Simulation summary

| compound | space group | system | theory | remark | result |
|---|---|---|---|---|---|
| 1T-platinum disulfide | P-3m1, trigonal | - | r2SCAN+D3(BJ) | - | lowest optical phonon at the zone centre (negative if imaginary) 306.6 cm⁻¹ |
| ordered Cd0.25Hg0.75Se0.25Te0.75 | P4/mmm, tetragonal | - | PET-OMat-S (machine-learned potential) | - | lowest optical phonon at the zone centre (negative if imaginary) -35.57 cm⁻¹ |
| NaLaSn2O6 | I-42m, tetragonal | - | SevenNet-l3i5 (machine-learned potential) | - | lowest optical phonon at the zone centre (negative if imaginary) -137.3 cm⁻¹ |
| NiBrI | - | 2D form | PET-OMat-S (machine-learned potential) | - | lowest optical phonon at the zone centre (negative if imaginary) 81.67 cm⁻¹ |
| TiSiO4 (titanium orthosilicate) | Cmmm, orthorhombic | - | PET-OMat-S (machine-learned potential) | - | lowest optical phonon at the zone centre (negative if imaginary) 97.09 cm⁻¹ |
| YScGaN3 | Imm2, orthorhombic | - | SevenNet-0 (machine-learned potential) | - | lowest optical phonon at the zone centre (negative if imaginary) 39.18 cm⁻¹ |
| ordered Ba0.5Sr0.5RuO3 | Imm2, orthorhombic | - | MACE-MPA-0 (machine-learned potential) | - | lowest optical phonon at the zone centre (negative if imaginary) -30.83 cm⁻¹ |
| YInN2 | R-3m | - | DFT (PBEsol) | - | lowest optical phonon at the zone centre (negative if imaginary) 108.5 cm⁻¹; mean electronic relative permittivity 8.817 |
| cubic perovskite potassium tantalate | - | - | DFT (PBE) | - | lowest optical phonon at the zone centre (negative if imaginary) -84.53 cm⁻¹ |
| CoNiTe2 | P-3m1, trigonal | 5 GPa | CHGNet 0.3.0 (machine-learned potential) | - | lowest optical phonon at the zone centre (negative if imaginary) -74.89 cm⁻¹ |
| YAlN2 | P4/mmm, tetragonal | - | DFT (PBEsol) | - | lowest optical phonon at the zone centre (negative if imaginary) -309.1 cm⁻¹ |
| CdVO2Se | P4/mmm, tetragonal | - | PET-OMat-S (machine-learned potential) | - | lowest optical phonon at the zone centre (negative if imaginary) -165.8 cm⁻¹ |
| ordered Mo0.5W0.5S2 | P-6m2, hexagonal | +2% biaxial strain in (0001), no Poisson relaxation | DFT-LDA | - | lowest optical phonon at the zone centre (negative if imaginary) 29.11 cm⁻¹ |
| SrFI | P6_3/mmc, hexagonal | - | DFT (PBEsol) | - | lowest optical phonon at the zone centre (negative if imaginary) 53.94 cm⁻¹ |
| TiSi2O6 | C222 | at 4 GPa | rigid-ion Morse (force field) | - | lowest optical phonon at the zone centre (negative if imaginary) -109.2 cm⁻¹ |
| LiSbSe2 | - | 2D form | DFT (PBEsol) | - | lowest optical phonon at the zone centre (negative if imaginary) -36.81 cm⁻¹ |
| InScGaAlS6 | R3, rhombohedral | - | SevenNet-0 (machine-learned potential) | - | lowest optical phonon at the zone centre (negative if imaginary) 64.46 cm⁻¹ |
| TlScF4 | P4/mmm, tetragonal | - | DFT-LDA | - | lowest optical phonon at the zone centre (negative if imaginary) -72.60 cm⁻¹ |
| AgReS4 | I4_1/amd, tetragonal | - | DFT (PBE) | - | lowest optical phonon at the zone centre (negative if imaginary) -42.38 cm⁻¹ |
| Ni3GeSi | Cmcm, orthorhombic | - | PET-OMat-S (machine-learned potential) | - | lowest optical phonon at the zone centre (negative if imaginary) 106.2 cm⁻¹ |
| Sc2PCl3 | P4/mmm, tetragonal | - | PW91 | - | lowest optical phonon at the zone centre (negative if imaginary) 75.14 cm⁻¹ |
| ordered In0.5Ga0.5P0.5As0.5 | P3m1, trigonal | uniaxial ε_[0001] = +2.25%, ε⊥ = 0 | PET-OMAD-S (machine-learned potential) | - | lowest optical phonon at the zone centre (negative if imaginary) 53.01 cm⁻¹ |
| Al3PAs2 | P3m1, trigonal | (0001) in-plane biaxial strain of +1.5% | DFT (PBEsol) | - | lowest optical phonon at the zone centre (negative if imaginary) 66.38 cm⁻¹; mean electronic relative permittivity 9.221 |
| RbO3Br | R3m, rhombohedral | same cell size and shape as CsO3Br | DFT (r2SCAN) | - | lowest optical phonon at the zone centre (negative if imaginary) 56.95 cm⁻¹ |
| BaSnO2 | P4mm | - | optB88-vdW | - | lowest optical phonon at the zone centre (negative if imaginary) 123.3 cm⁻¹ |
| CuAu-ordered In0.5Ga0.5P | P-4m2, tetragonal | - | PW91 | - | lowest optical phonon at the zone centre (negative if imaginary) 81.01 cm⁻¹ |
| chalcopyrite CdGeAs2 | I-42d | -0.75% biaxial strain in the (001) plane | DFT (PBEsol) | - | lowest optical phonon at the zone centre (negative if imaginary) 41.24 cm⁻¹ |
| AuCdPb8 | C222 | - | PET-OMat-S (machine-learned potential) | - | lowest optical phonon at the zone centre (negative if imaginary) 17.30 cm⁻¹ |
| cubic sodium tetraselenophosphate | - | - | DFT (PBE) | - | lowest optical phonon at the zone centre (negative if imaginary) 62.59 cm⁻¹; birefringence (extraordinary less ordinary index) 0.000 |
| fluorite-type PtSn2 | Fm-3m | -2.4% biaxial strain in the (001) plane | DFT-LDA | - | lowest optical phonon at the zone centre (negative if imaginary) 137.3 cm⁻¹ |
| GeS | - | sheet | rSCAN | doubtful: it relaxed to a cell whose proportions differ from the given one's by over 8% | lowest optical phonon at the zone centre (negative if imaginary) 99.51 cm⁻¹ |
| Cs3Cl2Br | Immm, orthorhombic | -2.4% [100] uniaxial strain | DFT (PBEsol) | - | lowest optical phonon at the zone centre (negative if imaginary) 40.20 cm⁻¹; mean electronic relative permittivity 2.566; long-wavelength refractive index (mean over directions) 1.602 |